{"formula": "HfO2:(La,P) in the polar Pca2₁ phase, on 3.12% and 3.12% of cation sites respectively", "case": "fully relaxed, one Hf30LaPO64 special quasirandom structure (SQS), single-domain, x_1 along the long axis and x_3 along P, with P referenced to fluorite", "xc": "HSE06 hybrid DFT", "remark": "not checked against measurements", "piezoelectric constant e33 [C/m²]": -1.19, "piezoelectric constant e31 [C/m²]": -2.08, "piezoelectric constant e32 [C/m²]": -1.46, "piezoelectric constant e15 [C/m²]": -0.26, "piezoelectric constant e24 [C/m²]": 0.51}
{"formula": "amorphous Ga-Zn mixed oxide with a molar Ga-to-Zn ratio of 1:5", "case": "Zn atom (bonded to 4 O; 3.23 Å from the defect) at an O vacancy holding one H (charge -1; as H on metal; the missing O was bonded to 1 Ga and 3 Zn; nearest metals Zn at 1.6 Å, Zn at 2.2 Å, Zn at 2.2 Å, Ga at 2.3 Å and Zn at 3.3 Å)", "xc": "LAK on r2SCAN geometries", "remark": "such values missed their lab check; a learned potential made the glass; it may ionize in a larger cell; metals trap two of the electrons, and in HSE06 such forms are almost never as stable as charge +1", "quadrupole coupling C_Q of ⁶⁷Zn [MHz]": 17.6}
{"formula": "bare wurtzite ZnO(10-10)", "case": "etch step Cl2(g) → Cl (on 1 O and 1 Zn) + Cl (on 2 Zn), with the surface's Zn-O formed, and Zn-O parted (Cl2 breaking its Cl-Cl bond), 1.34 nm² cell", "xc": "HSE06-D3(BJ)//r2SCAN+rVV10", "remark": "not checked against measurements", "adsorption energy before reaction (negative if bound) [eV]": -0.70, "reaction energy (from the separated reactants to the product) [eV]": -1.34}
{"formula": "one Se atom on suspended 1H-WS2 monolayer with a closest-spaced top–bottom pair of S vacancies", "case": "where it comes down on the surface", "xc": "r2SCAN+rVV10", "harmonic wavenumber of the guest with the sheet held still (highest mode) [cm-1]": 236, "harmonic wavenumber of the guest with the sheet held still (2nd highest mode) [cm-1]": 205, "harmonic wavenumber of the guest with the sheet held still (3rd highest mode) [cm-1]": 200}
{"formula": "interstitial Hf in amorphous Ti47N33O20", "case": "relaxed from the largest voids, site-averaged", "xc": "r2SCAN meta-GGA", "remark": "a learned potential made the glass", "Bader charge of Hf (at rest) [e]": 2.15, "Bader volume of Hf (at rest) [Å³]": 12.0, "magnetic moment of Hf (at rest) [μB]": 0, "distance from Hf to its nearest atom (at rest) [Å]": 2.06}
{"formula": "4H-SiC", "case": "substitutional beryllium on the silicon site paired with an oxygen interstitial, 4H polytype, charge -1, Cs symmetry, local vibrational mode: the highest of 4, mainly a stretch of C-O", "xc": "RPBE at r2SCAN's lattice", "harmonic wavenumber [cm-1]": 1254}
{"formula": "fully NH-covered TiN(111), with NH on the N sites that continue the bulk lattice", "case": "C atom (bonded to 3 H and Al; one of 2 alike) of intact adsorbed AlMe2Cl, surface coverage 1.08 nm⁻²", "xc": "PBEsol ΔSCF on r2SCAN+rVV10 geometries", "remark": "its lab check passed, but had no case like this; an idealized termination; a bond of the surface opens; the hole is probably overscreened in this small cell", "core-level C 1s binding energy (from the Fermi level, calibrated to one measured line) [eV]": 283.62}
{"formula": "Si(110):H (1 H per top Si) after H → F exchange at 2.4 sites/nm²", "case": "recoil ejection of F from the surface, T = 0 K, cell area A = 1.25 nm², outward recoil ⊥ surface, outermost F bound to 1 surface Si", "xc": "r2SCAN molecular dynamics", "remark": "this method missed its lab check on differences between elements' cohesive energies", "threshold recoil energy [eV]": 6.93, "ratio of the threshold recoil energy to the frozen-atom removal energy": 1.20}
{"formula": "hexagonal La2O3", "sg": "P-3m1", "case": "substitutional copper on the lanthanum site", "xc": "DD-RSH-CAM", "remark": "less sure for a partly filled d or f shell; r2SCAN misplaces the host's 4f levels; a lower state may be missing; the host's gap may be too wide; this method missed its lab check", "transition level above valence band (-2/-4) [eV]": 5.69, "transition level below conduction band (-2/-4) [eV]": 0.54}
{"formula": "Ga-vacancy defect near the interface of a pseudomorphically strained Al0.5Ga0.5N epilayer on GaN(0001)", "case": "interface 2: N-polar GaN(000-1) in contact with Al0.5Ga0.5N, site 1.0 Å into Al0.5Ga0.5N with 4 N neighbours", "xc": "HSE06 hybrid DFT", "remark": "one site in one model; this method missed its lab check", "vertical level above valence band of GaN (charge -2 to -3) [eV]": 2.85, "relaxation energy after the vertical transition (charge -2 to -3) [eV]": 0.77, "vertical level above valence band of GaN (charge -3 to -2) [eV]": 1.50, "relaxation energy after the vertical transition (charge -3 to -2) [eV]": 0.57, "mass-weighted displacement ΔQ between the charge states (-2/-3) [amu^½ Å]": 1.5}
{"formula": "surface-fluorinated monoclinic HfO2(001) bearing 7.6 bridging fluorine atoms per square nanometer", "case": "intact adsorbed H2O2, surface coverage 0.95 nm⁻²", "xc": "r2SCAN on r2SCAN+rVV10 geometries", "remark": "one of several forms of this termination; the surface is metastable, as it has a lower form", "shift of the vacuum level by the adsorbate (relative to the adsorbate-free surface) [eV]": -0.11}
{"formula": "amorphous In-Zn oxide (In:Zn = 2:1)", "case": "O atom (neighbours In at 2.13 Å (which has 5 O), In at 2.22 Å (5 O), In at 2.25 Å (5 O), In at 2.31 Å (6 O); 2.76 Å from the defect) at an O vacancy (charge +2; the missing O was bonded to 3 In; nearest metals In at 2.2 Å, In at 2.2 Å, In at 2.8 Å, In at 3.3 Å and In at 3.6 Å), 1 eV broadening, energy scale calibrated to ZnO's measured peak", "xc": "r2SCAN with half a core hole", "remark": "not checked against measurements; a learned potential made the glass; includes a lasting rearrangement of the glass", "peak cross-section of the O K-edge absorption (1st of 3 peaks) [Mb]": 1.57, "peak cross-section of the O K-edge absorption (2nd of 3 peaks) [Mb]": 0.69, "peak cross-section of the O K-edge absorption (3rd of 3 peaks) [Mb]": 0.62}